Q: What does PBEsol at r2SCAN's lattice give for substitutional oxygen in diamond cubic silicon (Fd-3m, cubic) (q = +1, C2v)?
A: The mean distance from O to 2 Si neighbours (for the defect's O, 64-site cell, one k-point) is 1.725 Å.